DFT results

compound  symmetry  system  method  remark  result
MoLaCdTlO6  F-43m, #216  -  DFT (PBE)  -  orientationally averaged effective hole mass (harmonic average) 1.257 m0
Cs3AuSe  P63/mmc  on the lattice of Cs3AuS  r2SCAN meta-GGA  -  orientationally averaged effective hole mass (harmonic average) 2.081 m0
InTi  P4/mmm, #123  -  WC  -  C13 81.92 GPa; C33 153.5 GPa; C44 86.65 GPa; Poisson's ratio νH in the Hill approximation 0.268; polycrystalline longitudinal sound velocity 5.079 km s⁻¹; aggregate shear-wave velocity VS 2.861 km s⁻¹
Li8WO6  R-3  -1.5% biaxial strain in the (0001) plane  DFT (PBEsol)  -  ΔE vs. the undeformed cell 2.954 meV atom⁻¹; avg. in-plane stress (+ = tension) -3.466 GPa
BaZrS2  R-3m  +0.75% uniaxial strain along [1-100]  DFT (PBE)  -  cell parameter a 3.959 Å; c-axis lattice parameter 20.90 Å; calculated density 5.163 g cm⁻³; mean nearest-neighbor separation 2.775 Å; min. S–1NN distance 2.667 Å; d_max from S to its first coordination shell 2.673 Å
In4Se3S  R3m, #160  (0001) biaxial strain, ε = -1.6%  PBE+D3(BJ)  -  me* 0.09 m0
WSeTe  P-6m2, #187  -  r2SCAN+D3(BJ)  -  lowest zone-centre optic mode frequency (negative when imaginary) 22.31 cm⁻¹
CuInO  Cmme, #67  -  PBE+D3  -  computed E_gap 0.00 eV
Cr4C3N  Pm-3m, #221  -  PET-OMat-S (machine-learned potential)  not the ground state  V/N 8.5 A^3/atom
quadruple perovskite CaCu3Mn4O12  Im-3  -  DFT-LDA  -  net spin moment 0.45 Bohr magnetons per atom
Zr2SrBaS6  P-6m2, #187  at 8 GPa  DFT (PBE)  -  V/N 22.1 A^3/atom
TiN  P63/mmc, #194  uniaxially strained by +2% along [11-20]  DFT (PBEsol)  -  DOS near EF (about ±0.2 eV) 0.552 states/eV per atom; ΔE vs. the undeformed cell 5.198 meV atom⁻¹; uniaxial stress (tension positive) 8.976 GPa